diamond-cubic Ge
functional: PBE0
characteristic Debye temperature Θ: 380 K
observed: Debye temperature 375 K (single crystal, from elastic constants, measured elastic constants)